| formula | functional | remark | thermochemical threshold at 0 K [eV] |
|---|---|---|---|
| gas-phase ion-pair formation e⁻ + GeCl3(NHtBu) → GeCl3⁻ + NHtBu⁺ (rearranged) + e⁻ | r2SCAN-D4//ωB97X-D3(BJ) | not checked against measurements | 4.40 |
| the gas-phase dissociative electron attachment e⁻ + IrHCl → IrCl⁻ + H | B2GP-PLYP-D3(BJ)//ωB97X-D3(BJ) | not checked against measurements; a ground state's spin is unsure | 0.95 |
| gas-phase dissociative ionization e⁻ + TiCpF → TiF + Cp⁺ + 2 e⁻ | B2GP-PLYP-D3(BJ)//ωB97X-D3(BJ) | not checked against measurements | 12.72 |
| gas-phase dissociative electron attachment e⁻ + GeMe3Cl → GeMe3 + Cl⁻ | ωB97M-V//ωB97X-D3(BJ) | not checked against measurements | 0.92 |
| the gas-phase dissociative ionization e⁻ + Y(EtCp) → Y⁺ + EtCp + 2 e⁻ | r2SCAN-D4//ωB97X-D3(BJ) | not checked against measurements; a ground state's spin is unsure | 9.78 |
| reaction SeCl(NCO)(g) + e⁻ → Se(NCO)(g) + Cl⁻(g) | B2GP-PLYP-D3(BJ)//ωB97X-D3(BJ) | not checked against measurements | -1.10 |
| the gas-phase dissociative ionization e⁻ + SbOF → SbF⁺ + O + 2 e⁻ | B2GP-PLYP-D3(BJ)//ωB97X-D3(BJ) | not checked against measurements | 13.33 |
| gas-phase dissociative ionization e⁻ + ZnEtBr → ZnEt⁺ + Br + 2 e⁻ | CCSD(T)//ωB97X-D3(BJ) | not checked against measurements | 11.10 |
| OH⁻ formation from Sc(OH)2 by gas-phase DEA with loss of neutral Sc(OH) | PBE0-D3(BJ)//ωB97X-D3(BJ) | not checked against measurements | 3.57 |
| gas-phase dissociative electron attachment e⁻ + PtMe3(OH) → PtMe3 + OH⁻ | B2GP-PLYP-D3(BJ)//ωB97X-D3(BJ) | not checked against measurements | 1.42 |
| gas-phase ion-pair formation e⁻ + ZnEt2(NH3) → ZnEt(NH3)⁺ + C2H5⁻ + e⁻ | B2GP-PLYP-D3(BJ)//ωB97X-D3(BJ) | not checked against measurements | 8.04 |
| SH⁻ formation from Sb(SH)2 by gas-phase DEA with loss of neutral Sb(SH) | ωB97M-V//ωB97X-D3(BJ) | not checked against measurements | 0.18 |